Formula; System; Method; Remark; Result
O-Ru(CO)3(tmm·H)* on amorphous Ta2O5 (4.7 OH nm⁻²) formed by chemisorption of Ru(tmm)(CO)3 at a surface O-H site; reaction Ru(CO)3(tmm·H)* + H2 → RuH(CO)3(tmm·H)* + H* (with that H on an atom that held the fragment, and then RuC7H8O3 leaves to the gas), lateral cell area 1.27 nm², under 10 Pa of gas; transition-state theory on ωB97M-V//r2SCAN+rVV10; "not checked against measurements; an upper limit; one patch of a glass that a learned potential made; the slab has a lower form"; "common logarithm of the net per-site reaction rate in s⁻¹ at 150 °C, competition from other reactions ignored -5.9; common logarithm of the net per-site reaction rate in s⁻¹ at 250 °C, competition from other reactions ignored -4.0; common logarithm of the net per-site reaction rate in s⁻¹ at 350 °C, competition from other reactions ignored -2.8; common logarithm of the net per-site reaction rate in s⁻¹ at 450 °C, competition from other reactions ignored -1.8"
SiCl2N(C(CH3)(NCH3))(CH3)_ad → SiClN(C(CH3)(NCH3))(CH3)_ad + Cl_ad on CoSi2(111) (Si termination); -; RPBE//rev-vdW-DF2; -; activation energy from the adsorbed reactant 0.56 eV
third transition state in the aqueous cleavage of the Si-O bond of Si(OH)2F-OH by HF with H3O⁺; "3 further explicit waters, etchant at 1 mol/L, its parts already together, associative path; at this point: Si-O breaks"; B3LYP-D4/C-PCM; -; "length of the Si–O bond to the leaving group 2.569 Å; magnitude of the unstable-mode frequency 87 cm^-1"
amorphous multicomponent oxide with In, Ga and Zn cations in a mole ratio of 5:1:3; "O atom (bonded to 3 In; 2.77 Å from the defect) at an O vacancy holding one H (charge +1; as H on metal; the missing O was bonded to 3 In and 1 Zn; nearest metals In at 2.0 Å, In at 2.2 Å, Zn at 2.2 Å, In at 2.7 Å and In at 3.5 Å)"; HSE06 on r2SCAN geometries; "such values missed their lab check; a learned potential made the glass"; nuclear quadrupole coupling constant C_Q of ¹⁷O 5.32 MHz
tetragonal (P42/nmc) Hf0.5Zr0.5O2 with Sc on 6.25% of the cation sites and compensating vacancies on 1.56% of the O sites; clamped to the polar phase's (111) plane at 0% biaxial strain, in its own lowest orientation, one quasi-random Hf15Zr15Sc2O63 cell; DFT-LDA; the same calculation in r2SCAN+rVV10 missed its lab check; "mean strain-clamped static permittivity, electronic plus ionic 43.7; out-of-plane static dielectric constant (constant strain, fourfold axis ~55° from the surface normal) 41.7; smallest eigenvalue of the static εr tensor at zero strain change 20.5; middle principal static relative permittivity at fixed strain 54.6; largest principal static relative permittivity ε^S 55.9"
Al(CH3CH(CH2)CH3)3Cl adsorbed on Al-terminated θ-CuAl2(001); -; r2SCAN+rVV10//rev-vdW-DF2; the same calculation in rev-vdW-DF2 missed its lab check; ΔE_form (ref. Al(s), CH4(g), HCl(g), H2(g)) 5.68 eV
O3 on the unpassivated (111) face of bixbyite-phase In2O3; coverage 0.56 per nm², reacted: split into O2 (on In) and O (on In and O), 1 O-O bond opened; ωB97M-V//r2SCAN+rVV10; other products may be lower; adsorption energy of the reacted state relative to the gas-phase molecule (negative if exothermic) -1.58 eV
amorphous multicomponent oxide with In, Ga and Zn cations in a mole ratio of 3:1:2; O atom (bonded to 2 In and 1 Ga at 1.88 to 2.17 Å), non-defective cell, melt-quench realization 1; r2SCAN meta-GGA; "such values missed their lab check; a learned potential made the glass"; "nuclear quadrupole coupling constant C_Q of ¹⁷O 4.85 MHz; ηQ 0.56"